{"compound": "C interstitial near the SiO2/4H-SiC(1-100) interface", "system": "0.9 Å into the 4H-SiC from interface 1, bonded to 3 C at charge +2, bonded to 3 C + 1 Si at charge -4", "method": "TASK", "remark": "one site in one model; a metastable level in HSE06; includes a wider rearrangement of the stack; the defect moves or rebonds away from this site; the same calculation in HSE06 missed its lab check", "transition level above valence band of 4H-SiC (0/-1) [eV]": 2.68}
{"compound": "O vacancy near the (0001)-oriented 4H-SiC/Al2O3 interface", "system": "3.1 Å deep in a-Al2O3 on C-face 4H-SiC (000-1), interface 2, 3 Al neighbours", "method": "r2SCAN", "remark": "one site in one model; a nearby site is lower; a lower state of another sort isn't counted; the same calculation in HSE06 missed its lab check", "transition level above valence band of 4H-SiC (+1/0) [eV]": 1.21}